{"compound": "L12 Ni3Pt", "space_group": "Pm-3m, #221", "system": "biaxial ε∥ = -2%, (110) plane", "method": "DFT (PBEsol)", "min. optical phonon freq. at Γ (imag. as negative) [cm^-1]": 160.1}
{"compound": "NbVFe", "space_group": "Imma", "method": "r2SCAN meta-GGA", "min. optical phonon freq. at Γ (imag. as negative) [cm^-1]": 102.0}
{"compound": "Ba2CuFO2", "space_group": "R-3m, #166", "method": "vdW-DF-cx", "min. optical phonon freq. at Γ (imag. as negative) [cm^-1]": 45.67}
{"compound": "Au4Sc", "space_group": "I4/m, #87", "system": "+2.4% uniaxial deformation along [110]", "method": "DFT (PBEsol)", "min. optical phonon freq. at Γ (imag. as negative) [cm^-1]": 75.75}
{"compound": "Cu2PS4", "space_group": "I-42m, #121", "system": "biaxial ε∥ = -1.2%, (001) plane", "method": "SevenNet-l3i5 (machine-learned potential)", "min. optical phonon freq. at Γ (imag. as negative) [cm^-1]": 67.80}
{"compound": "AlPt3", "space_group": "Fm-3m, #225", "method": "r2SCAN meta-GGA", "min. optical phonon freq. at Γ (imag. as negative) [cm^-1]": 72.02}
{"compound": "BiTe4Tl3", "space_group": "I4/mmm, #139", "method": "PET-OMat-S (machine-learned potential)", "min. optical phonon freq. at Γ (imag. as negative) [cm^-1]": -53.15}
{"compound": "GaAl4P2As3", "space_group": "I-4m2", "system": "-0.75% uniaxial strain along [110]", "method": "r2SCAN meta-GGA", "min. optical phonon freq. at Γ (imag. as negative) [cm^-1]": 78.09, "relative permittivity εr (electronic contribution, averaged over directions)": 8.271, "n∞ (orientational average)": 2.876}
{"compound": "Cs2YbCl4", "space_group": "I4/mmm", "system": "at 1.5 GPa", "method": "N12", "min. optical phonon freq. at Γ (imag. as negative) [cm^-1]": -72.74}
{"compound": "PbCd2Te3", "space_group": "Cc", "method": "r2SCAN meta-GGA", "min. optical phonon freq. at Γ (imag. as negative) [cm^-1]": 17.34, "relative permittivity εr (electronic contribution, averaged over directions)": 7.973, "n∞ (orientational average)": 2.824}
{"compound": "Co4Ni5", "space_group": "I4/mmm, #139", "method": "DFT (PBEsol)", "min. optical phonon freq. at Γ (imag. as negative) [cm^-1]": 185.6}
{"compound": "Ge3MoSiTi", "space_group": "C2, #5", "system": "biaxial ε∥ = -1.5%, (010) plane", "method": "PET-MAD-S 1.6 (machine-learned potential)", "min. optical phonon freq. at Γ (imag. as negative) [cm^-1]": 125.5}
{"compound": "CdMgO5Zn3", "space_group": "R3m, #160", "method": "r2SCAN meta-GGA", "min. optical phonon freq. at Γ (imag. as negative) [cm^-1]": 36.76, "phonon thermal conductivity κph in the plane normal to c at 300 K [W/m-K]": 19.82, "average κL at 300 K (isotopically pure) [W/m-K]": 16.37}
{"compound": "As2CaCr2", "space_group": "P-3m1, #164", "method": "HSE06 hybrid DFT", "remark": "not the ground state", "min. optical phonon freq. at Γ (imag. as negative) [cm^-1]": 104.5}
{"compound": "BaNiSe3", "space_group": "P63/mmc", "method": "PET-OMAD-S (machine-learned potential)", "min. optical phonon freq. at Γ (imag. as negative) [cm^-1]": 35.99}
{"compound": "Nb4CN", "space_group": "P-3m1", "method": "SevenNet-l3i5 (machine-learned potential)", "min. optical phonon freq. at Γ (imag. as negative) [cm^-1]": 68.53}
{"compound": "YPtAuAg", "space_group": "I-4m2", "method": "PET-OMat-S (machine-learned potential)", "min. optical phonon freq. at Γ (imag. as negative) [cm^-1]": 85.02}
{"compound": "Ge3S5Se", "space_group": "Cm", "method": "optB88-vdW", "min. optical phonon freq. at Γ (imag. as negative) [cm^-1]": 63.16}
{"compound": "cubic Laves phase Cr2Ta", "method": "HSE06 hybrid DFT", "min. optical phonon freq. at Γ (imag. as negative) [cm^-1]": 156.1}
{"compound": "CdI2-type S2Si", "system": "ε = +2.25% along [11-20], all other strain components zero", "method": "PET-OMAD-S+D3(BJ) (machine-learned potential)", "min. optical phonon freq. at Γ (imag. as negative) [cm^-1]": 247.2}
{"compound": "Pd5Tl", "space_group": "Cmmm", "method": "r2SCAN meta-GGA", "min. optical phonon freq. at Γ (imag. as negative) [cm^-1]": 93.71}
{"compound": "Hf3Sb", "space_group": "Pm-3n, #223", "method": "DFT (PBEsol)", "min. optical phonon freq. at Γ (imag. as negative) [cm^-1]": 75.83}
{"compound": "Ag3SiF7", "space_group": "Cm", "system": "+4.5% biaxial strain in the (100) plane, other dimensions held", "method": "DFT (PBEsol)", "min. optical phonon freq. at Γ (imag. as negative) [cm^-1]": 28.91}
{"compound": "rock salt GaTe", "system": "-2% uniaxial deformation along [111]", "method": "HISS+SOC", "min. optical phonon freq. at Γ (imag. as negative) [cm^-1]": 54.93}